DFT results

HSE predicts that Al on La's site next to N on O's site in hexagonal La2O3 (P-3m1) (in its lowest form at each charge) (remark: an unsure charge correction; its two charges lie on unlike sites or axes; not checked against measurements) has a pressure coefficient of the transition level's height above the valence band (+4/+2) of -32 meV/GPa and a pressure coefficient of the transition level's depth below the conduction band (+4/+2) of 38 meV/GPa.